DFT results

compound; case; theory; remark; result
isolated system of one neutral germanium atom and one neutral cadmium atom; lowest state found, head-on (180° c.m. scattering), c.m. energies; scalar-relativistic Hartree-Fock; not checked against measurements; "distance of closest approach at 1000 eV 0.637 Å; distance of closest approach at 3000 eV 0.4589 Å"
an isolated pair of neutral Be and Ge atoms; lowest electronic state found, head-on collision, by centre-of-mass energy; scalar-relativistic LDA; not checked against measurements; "distance of closest approach at 1000 eV 0.3062 Å; distance of closest approach at 3000 eV 0.1854 Å"
isolated system of one neutral sulfur atom and one neutral molybdenum atom; lowest state found, head-on (180° c.m. scattering), c.m. energies; scalar-relativistic Hartree-Fock; not checked against measurements; "distance of closest approach at 1000 eV 0.539 Å; distance of closest approach at 3000 eV 0.3673 Å"
isolated system of one neutral potassium atom and one neutral copper atom; lowest state found, head-on (180° c.m. scattering), c.m. energies; scalar-relativistic r²SCAN; not checked against measurements; "distance of closest approach at 1000 eV 0.507 Å; distance of closest approach at 3000 eV 0.3384 Å"
an isolated pair of neutral F and Zn atoms; lowest electronic state found, head-on collision, by centre-of-mass energy; scalar-relativistic r²SCAN; not checked against measurements; "distance of closest approach at 1000 eV 0.403 Å; distance of closest approach at 3000 eV 0.2607 Å"
isolated system of one neutral helium atom and one neutral bromine atom; lowest state found, head-on (180° c.m. scattering), c.m. energies; scalar-relativistic ωB97M-V; not checked against measurements; "distance of closest approach at 1 eV 1.817 Å; distance of closest approach at 3 eV 1.504 Å; distance of closest approach at 10 eV 1.153 Å; distance of closest approach at 30 eV 0.858 Å; distance of closest approach at 100 eV 0.608 Å; distance of closest approach at 300 eV 0.4059 Å"
isolated system of one neutral silicon atom and one neutral osmium atom; lowest state found, head-on (180° c.m. scattering), c.m. energies; scalar-relativistic r²SCAN; not checked against measurements; "distance of closest approach at 300 eV 0.800 Å; distance of closest approach at 1000 eV 0.567 Å; distance of closest approach at 3000 eV 0.3977 Å"
isolated system of one neutral aluminum atom and one neutral ruthenium atom; lowest state found, head-on (180° c.m. scattering), c.m. energies; scalar-relativistic r²SCAN; not checked against measurements; "distance of closest approach at 1000 eV 0.515 Å; distance of closest approach at 3000 eV 0.3449 Å"
isolated system of one neutral xenon atom and one neutral rhenium atom; lowest state found, head-on (180° c.m. scattering), c.m. energies; scalar-relativistic PBE0; not checked against measurements; "distance of closest approach at 300 eV 1.020 Å; distance of closest approach at 1000 eV 0.760 Å; distance of closest approach at 3000 eV 0.559 Å"
an isolated pair of neutral Mg atoms; lowest electronic state found, head-on collision, by centre-of-mass energy; scalar-relativistic CCSD(T); not checked against measurements; "distance of closest approach at 1 eV 2.442 Å; distance of closest approach at 3 eV 2.045 Å; distance of closest approach at 10 eV 1.503 Å; distance of closest approach at 30 eV 1.085 Å; distance of closest approach at 100 eV 0.797 Å; distance of closest approach at 300 eV 0.573 Å"
an isolated pair of neutral S and Rb atoms; lowest electronic state found, head-on collision, by centre-of-mass energy; scalar-relativistic r²SCAN; not checked against measurements; "distance of closest approach at 1000 eV 0.527 Å; distance of closest approach at 3000 eV 0.3505 Å"
an isolated pair of neutral Be and In atoms; lowest electronic state found, head-on collision, by centre-of-mass energy; scalar-relativistic Hartree-Fock; not checked against measurements; "distance of closest approach at 1 eV 2.018 Å; distance of closest approach at 3 eV 1.731 Å; distance of closest approach at 10 eV 1.396 Å; distance of closest approach at 30 eV 1.085 Å; distance of closest approach at 100 eV 0.800 Å; distance of closest approach at 300 eV 0.578 Å"
isolated system of one neutral potassium atom and one neutral scandium atom; lowest state found, head-on (180° c.m. scattering), c.m. energies; scalar-relativistic r²SCAN; not checked against measurements; "distance of closest approach at 1 eV 2.246 Å; distance of closest approach at 3 eV 1.949 Å; distance of closest approach at 10 eV 1.612 Å; distance of closest approach at 30 eV 1.303 Å; distance of closest approach at 100 eV 0.965 Å; distance of closest approach at 300 eV 0.721 Å"
isolated system of one neutral phosphorus atom and one neutral vanadium atom; lowest state found, head-on (180° c.m. scattering), c.m. energies; scalar-relativistic ωB97M-V; not checked against measurements; "distance of closest approach at 1000 eV 0.4503 Å; distance of closest approach at 3000 eV 0.2954 Å"
isolated system of one neutral nitrogen atom and one neutral thallium atom; lowest state found, head-on (180° c.m. scattering), c.m. energies; scalar-relativistic PBE0; "not checked against measurements; lacks spin-orbit coupling, which matters here"; "distance of closest approach at 1 eV 1.668 Å; distance of closest approach at 3 eV 1.555 Å; distance of closest approach at 10 eV 1.361 Å; distance of closest approach at 30 eV 1.155 Å; distance of closest approach at 100 eV 0.909 Å"
isolated system of one neutral cesium atom and one neutral mercury atom; lowest state found, head-on (180° c.m. scattering), c.m. energies; scalar-relativistic r²SCAN; not checked against measurements; "distance of closest approach at 1 eV 2.768 Å; distance of closest approach at 3 eV 2.361 Å; distance of closest approach at 10 eV 1.962 Å; distance of closest approach at 30 eV 1.634 Å; distance of closest approach at 100 eV 1.310 Å; distance of closest approach at 300 eV 1.048 Å"
an isolated pair of neutral B and Cs atoms; lowest electronic state found, head-on collision, by centre-of-mass energy; scalar-relativistic Hartree-Fock; not checked against measurements; distance of closest approach at 3000 eV 0.2605 Å
isolated system of one neutral scandium atom and one neutral lead atom; lowest state found, head-on (180° c.m. scattering), c.m. energies; scalar-relativistic MP2; "not checked against measurements; lacks spin-orbit coupling, which matters here"; "distance of closest approach at 1 eV 2.153 Å; distance of closest approach at 3 eV 1.961 Å; distance of closest approach at 10 eV 1.734 Å; distance of closest approach at 30 eV 1.477 Å; distance of closest approach at 100 eV 1.166 Å"
isolated system of one neutral yttrium atom and one neutral silver atom; lowest state found, head-on (180° c.m. scattering), c.m. energies; scalar-relativistic r²SCAN; not checked against measurements; "distance of closest approach at 1 eV 2.049 Å; distance of closest approach at 3 eV 1.916 Å; distance of closest approach at 10 eV 1.683 Å; distance of closest approach at 30 eV 1.432 Å; distance of closest approach at 100 eV 1.153 Å; distance of closest approach at 300 eV 0.917 Å"
isolated system of one neutral rhenium atom and one neutral lead atom; lowest state found, head-on (180° c.m. scattering), c.m. energies; scalar-relativistic ωB97M-V; "not checked against measurements; lacks spin-orbit coupling, which matters here"; "distance of closest approach at 1 eV 2.136 Å; distance of closest approach at 3 eV 2.027 Å; distance of closest approach at 10 eV 1.829 Å; distance of closest approach at 30 eV 1.593 Å; distance of closest approach at 100 eV 1.297 Å"
isolated system of one neutral krypton atom and one neutral molybdenum atom; lowest state found, head-on (180° c.m. scattering), c.m. energies; scalar-relativistic PBE0; not checked against measurements; "distance of closest approach at 1 eV 2.443 Å; distance of closest approach at 3 eV 2.115 Å; distance of closest approach at 10 eV 1.759 Å; distance of closest approach at 30 eV 1.469 Å; distance of closest approach at 100 eV 1.162 Å; distance of closest approach at 300 eV 0.900 Å"
isolated system of one neutral helium atom and one neutral rubidium atom; lowest state found, head-on (180° c.m. scattering), c.m. energies; scalar-relativistic LDA; not checked against measurements; "distance of closest approach at 1 eV 1.904 Å; distance of closest approach at 3 eV 1.608 Å; distance of closest approach at 10 eV 1.269 Å; distance of closest approach at 30 eV 0.943 Å; distance of closest approach at 100 eV 0.639 Å; distance of closest approach at 300 eV 0.4282 Å"
an isolated pair of neutral Ti and Pd atoms; lowest electronic state found, head-on collision, by centre-of-mass energy; scalar-relativistic ωB97M-V; not checked against measurements; "distance of closest approach at 1000 eV 0.595 Å; distance of closest approach at 3000 eV 0.4098 Å"
isolated system of one neutral silicon atom and one neutral tungsten atom; lowest state found, head-on (180° c.m. scattering), c.m. energies; scalar-relativistic PBE0; "not checked against measurements; lacks spin-orbit coupling, which matters here"; "distance of closest approach at 1 eV 1.760 Å; distance of closest approach at 3 eV 1.680 Å; distance of closest approach at 10 eV 1.516 Å; distance of closest approach at 30 eV 1.301 Å; distance of closest approach at 100 eV 1.036 Å"